{"formula": "C", "sg": "Fd-3m", "observed": "a = 3.57 Å (diamond, natural diamond), density 3.5 g/cm³ (diamond, 300 K)", "xc": "GGA-PBE", "cell parameter a [Å]": 3.572, "ρ_calc [g/cm3]": 3.501, "average nearest-neighbor distance [Å]": 1.547}
{"formula": "MoSn4S10 (molybdenum tin sulfide)", "sg": "P-3m1", "case": "pressurized to 2 GPa", "xc": "rVV10", "relative volume variation [%]": -4.852}
{"formula": "intermetallic CoAgAl2", "sg": "P4/mmm", "case": "ε_biax = -3.6% in the (001) plane", "xc": "r²SCAN", "total magnetic moment per atom [Bohr magnetons per atom]": 0.12}
{"formula": "BaSnO2", "sg": "P4/nmm", "case": "on the lattice of PbSnO2", "xc": "GW (G0W0 from PBE)", "calculated minimum vertical band gap [eV]": 2.223}
{"formula": "ordered Co2Hf0.5Zr0.5Si2", "sg": "Cmmm", "xc": "LDA", "DOS near E_F (about ±0.2 eV) [states/eV per atom]": 0.514}
{"formula": "NaLiMn2S4", "sg": "Pmm2", "case": "+0.5% biaxial strain in the (001) plane", "xc": "GGA-PBE", "remark": "not the ground state; doubtful", "spin polarization ratio near the Fermi energy [%]": 70.32}
{"formula": "wurtzite AlAs", "observed": "AlAs (zincblende, F-43m): smallest direct gap 3.14 eV (300 K, transmission)", "xc": "HSE06@PBE", "calculated minimum vertical band gap [eV]": 2.491}
{"formula": "cubic Laves phase ZrV2", "case": "ε_biax = +1% in the (110) plane", "xc": "SevenNet-l3i5 (machine-learned potential)", "energy relative to the unstrained structure [meV/atom]": 0.085, "mean in-plane stress (negative in compression) [GPa]": 0.047}